Simulation summary

According to r²SCAN, the (110) rock salt lead sulfide surface (film thickness 6.3 Å) has a mean distance to the nearest neighbour of 2.903 Å, a distance between the film's outermost nuclei of 3.999 Å and a shortest distance between two atoms of 2.897 Å.

According to SevenNet-0 (machine-learned potential), NbYN₂ in Pnma, No. 62 has a lowest optical phonon at the zone centre (negative if imaginary) of 74.83 cm⁻¹.

According to mBEEF, neutral antisite Au on the Sc sublattice (site 2 of 2) in GaAuSc in P6̄m2, No. 187 (36-atom supercell, elemental reference states) (remark: doubtful: it includes the strain energy of another functional's geometry) has a formation energy of 2.3 eV.

At the r²SCAN level, Pt incorporated on the Rh sublattice in AlZnRhIr in F4̄3m, No. 216 (substituted fraction x = 1/8) (remark: doubtful) shows a substitution energy of -0.2 eV.

According to r²SCAN, neutral interstitial O in Hf₄C₃S in R3̄m, No. 166 (32 atoms/cell) has a density of states within about 0.4 eV of the Fermi level of 0.182 states/eV per atom.

According to r²SCAN, the (100) Ga₂IrTi₅ surface in I4/mmm, No. 139 (film thickness 4.5 Å) has a work function of 4.6 eV.

At the GGA-PBEsol level, LiNaK₄P₂ in C2/m, No. 12 shows a mean distance from Na to its 3 nearest neighbours of 2.957 Å and a mean distance from Li to its 3 nearest neighbours of 2.826 Å.

At the r²SCAN level, the (010) surface of CoTiRhSe4 in Cm (5.2 Å film) shows a theoretical band gap of 0.4 eV.

At the DFT-LDA level, PbSnGa₂Mg₈ in I4/mmm, No. 139 shows a formation energy of -0.1 eV/atom.

According to r²SCAN, the (101) surface of Ta4IrCo in P4/mcc (7.8 Å film) has a surface energy of 2.8 J/m2.

According to r2SCAN+D3(BJ), Al2S2Te in I41md (remark: doubtful: it includes the strain energy of another functional's geometry) has a formation energy of -1.1 eV/atom.

According to GGA-PBEsol, the (110) BiZnCu surface in F4̄3m, No. 216 (film thickness 6.6 Å) has a density of states within about 0.2 eV of the Fermi level of 0.335 states/eV per atom.